Calculated properties

1. ZrSn₃O₈ (space group Immm, no. 71): rigid-ion Morse (force field) energy of mixing from SnO2 and ZrO2 in the P42/mnm structure 2.241 meV/atom